compound, symmetry, case, theory, result
Sc3GeSe2, Immm, -3% uniaxial strain along [100], GGA-PBEsol, wavenumber of the lowest-lying optical phonon at the Brillouin zone centre (negative if imaginary) 101.5 cm^-1
ZnPdPtSc, #119, -, GGA-PBEsol, V/N 15.3 Å³ per atom
ZnCdMgO₃, #44, -, optPBE-vdW, hole effective mass (harmonic mean over directions) 0.610 m0
NbLaBa₂O₆, #148, -, TPSS, calculated lowest direct band-gap energy E_dir 3.473 eV
ZnCuY₂Sb₂O₂, #115, -, r²SCAN, V/N 19.0 Å³ per atom
SnPtZn, #216, -, r²SCAN, electrical resistivity at 300 K 8.2 μΩ-cm
GaTa₂Ge, #160, -, PET-OMAD-S (machine-learned potential), wavenumber of the lowest-lying optical phonon at the Brillouin zone centre (negative if imaginary) 62.98 cm^-1
InGa4AlSb6, P3m1, -4.5% uniaxial strain along [11-20], MACE-MPA-0 (machine-learned potential), V/N 30.2 Å³ per atom
CaBaAsBr, #166, -, GGA-PBEsol, static refractive index n(0) averaged over directions 2.359; birefringence Δn (ne − no) -0.113
AlTi₄Mg₃, #123, lattice parameters set to Mg₃Sc₄Al values, HISS, net spin moment 0.84 μB/atom
HgCaAsCl, #166, -, LDA, elastic stiffness coefficient c44 16.36 GPa; isotropic Poisson ratio (VRH) 0.354
AuAgBa₂Sb₂, #7, under uniaxial strain of -0.5% in the [100] direction, optPBE-vdW, calculated band gap 0.00 eV